crystal  space group  system  method  remark  result
LaO (110) surface  I4̄3m, no. 217  10.5 Å thick film  HSEsol  -  D(E) averaged from about 0.2 eV below to about 0.2 eV above EF 0.501 states/eV per atom
FeRhAl₂ (110) surface  P4/mmm, no. 123  4.1 Å thick film  DFT (PBEsol)  -  D(E) averaged from about 0.2 eV below to about 0.2 eV above EF 0.587 states/eV per atom; DOS spin polarization near EF -7.04 %; maximum local spin moment 2.137 Bohr magnetons
TiPd₂ (001) surface  I4/mmm, no. 139  17.2 Å thick film  r2SCAN+SOC  -  D(E) averaged from about 0.2 eV below to about 0.2 eV above EF 0.811 states/eV per atom
VW  -  (001) surface slab, approximately 9 Å thick, {110} in cubic notation, with titanium replacing the outermost vanadium  r2SCAN meta-GGA  -  D(E) averaged from about 0.2 eV below to about 0.2 eV above EF 0.969 states/eV per atom
AgAl (100) surface  P4/mmm, no. 123  12.8 Å thick film  r2SCAN+SOC  -  D(E) averaged from about 0.2 eV below to about 0.2 eV above EF 0.305 states/eV per atom
Sc₂Ag₃Ga₂ (100) surface  Cmmm, no. 65  10.3 Å thick film  DFT (PBEsol)  -  D(E) averaged from about 0.2 eV below to about 0.2 eV above EF 0.608 states/eV per atom
FeCoSi (101̄0) surface  P6̄2m, no. 189  20.3 Å thick film  HISS  -  D(E) averaged from about 0.2 eV below to about 0.2 eV above EF 0.159 states/eV per atom; DOS spin polarization near EF 51.53 %; maximum local spin moment 3.098 Bohr magnetons
Mo₃N₂  R3̄c, no. 167  -  DFT (PBEsol)  -  D(E) averaged from about 0.2 eV below to about 0.2 eV above EF 0.553 states/eV per atom; polycrystalline shear modulus in the Voigt-Reuss-Hill approximation 158.9 GPa; isotropic Young's modulus in the Voigt–Reuss–Hill (VRH) scheme 412.4 GPa; C11 561.5 GPa; C12 204.1 GPa; C13 249.0 GPa
ScAgZnAl  F-43m  (110) surface, 6.8 Å film  r2SCAN meta-GGA  -  D(E) averaged from about 0.2 eV below to about 0.2 eV above EF 0.596 states/eV per atom
RuRhZnSn (110) surface  F4̄3m, no. 216  6.5 Å thick film  r2SCAN meta-GGA  -  D(E) averaged from about 0.2 eV below to about 0.2 eV above EF 0.604 states/eV per atom
Y₆N₅F  -  (010) surface slab, ~10 Å slab cut parallel to the {110} planes of the cubic parent structure  DFT-LDA  -  D(E) averaged from about 0.2 eV below to about 0.2 eV above EF 0.285 states/eV per atom
LaRhCuZn  R3m  (11-20) surface, 8.5 Å film  r2SCAN+SOC  -  D(E) averaged from about 0.2 eV below to about 0.2 eV above EF 0.567 states/eV per atom
Ta₂AlC (112̄0) surface  R3m, no. 160  9.2 Å thick film  DFT (PBEsol)  -  D(E) averaged from about 0.2 eV below to about 0.2 eV above EF 0.513 states/eV per atom
SrMgPtGa2  Imm2  (100) surface, 8.7 Å film  r2SCAN meta-GGA  -  D(E) averaged from about 0.2 eV below to about 0.2 eV above EF 0.626 states/eV per atom
ZnAl₃ (010) surface  C2/m, no. 12  7.0 Å thick film  vdW-DF3-opt1  -  D(E) averaged from about 0.2 eV below to about 0.2 eV above EF 0.410 states/eV per atom
LaIrAl3  -  (100) film, about 9 Å thick  rMS-RPBEl  doubtful  D(E) averaged from about 0.2 eV below to about 0.2 eV above EF 0.619 states/eV per atom